Substitutional Fe on the B site (Fe_B) (6-fold site) in MgB4 in Pnma (site fraction 1/32) was studied in r²SCAN+rVV10, where its substitution energy equals 3.28 eV.
Within r2SCAN, Bi substituting for Sb (next to 3 Ga and 1 In) in InGa3PSb3 in Amm2 (1 in 12) is found to have a calculated energy gap between occupied and unoccupied states of 0.180 eV.
ScAu3O6 in P-1 was studied in PBEsol, where its bulk modulus equals 115 GPa.
A neutral Te-site vacancy (V_Te) (site 1 of 2) in ScInTe2 in R3m (relative to the pure elements, supercell of 28 atoms) was studied in MACE-MPA-0 (machine-learned potential), where its E_f equals 2.44 eV.
The (010) surface of PbHfO3 in P21/m (5.1 Å film) was studied in LAK (remark: doubtful: it includes the strain energy of another functional's geometry), where its surface energy equals 0.97 J m-2.
Within MVS, ScTi2Fe3 in P4/mmm is found to have a near-Fermi-level density of states (DOS, window half-width ≈ 0.4 eV) of 0.928 states/eV per atom.
The (110) facet of CrZn4 in I4/m (12.6 Å slab) was studied in HSE12s, where its calculated energy gap equals 0.00 eV.
Within r2SCAN, Sc2GaAl5N8 in Cm is found to have an a-axis lattice constant of 11.21 angstrom, a lattice constant b of 6.422 angstrom and a length of lattice vector c of 5.098 angstrom.